- monoclinic SnSi$_3$CGe$_3$ (Cm): DFT-PBEsol closest atom–atom distance 1.918 Å
- AgCuGeSe3 (Cm): DFT-PBE closest atom–atom distance 2.389 Å
- monoclinic tungsten iridium oxide (WIrO$_4$) (P2$_1$/c): DFT-PBEsol closest atom–atom distance 1.934 Å
- monoclinic bismuth sulfide (BiS$_2$) (C2/m): DFT-PBE closest atom–atom distance 2.078 Å
- monoclinic TaNbAsP (Pc): DFT-PBE closest atom–atom distance 2.552 Å
- monoclinic Ga$_2$Al$_2$P$_3$Cl$_3$ (C2): DFT-PBEsol closest atom–atom distance 2.327 Å
- monoclinic AuCu$_5$ intermetallic (P2/m): DFT-PBE closest atom–atom distance 2.533 Å
- HfZrO4 (P21): DFT-PBEsol closest atom–atom distance 2.030 Å
- monoclinic GaAl$_2$ intermetallic (C2/m): DFT-PBE closest atom–atom distance 2.850 Å
- Pt2GeSi (P21/m): DFT-PBEsol closest atom–atom distance 2.403 Å
- Ti3Cr2N5 (C2/m): DFT-PBEsol closest atom–atom distance 2.040 Å
- hexagonal LaHg$_2$ intermetallic (P6/mmm), (11-20)-oriented surface, 7.5 Å slab: DFT-PBEsol (remark: doubtful) closest atom–atom distance 2.916 Å
- monoclinic cesium gallium selenide (CsGaSe$_3$) (P2$_1$/c): DFT-PBEsol closest atom–atom distance 2.382 Å
- monoclinic lutetium gallium oxide (LuGaO$_3$) (C2/m): DFT-PBEsol closest atom–atom distance 1.827 Å
- monoclinic hafnium zirconium nitride (Hf$_3$Zr$_2$N$_5$) (C2/m): DFT-PBE closest atom–atom distance 2.243 Å
- rhombohedral lithium cadmium phosphide (Li$_4$CdP$_2$) (R-3m), (11-20)-oriented surface, 8.7 Å slab: DFT-PBE (remark: doubtful) closest atom–atom distance 2.355 Å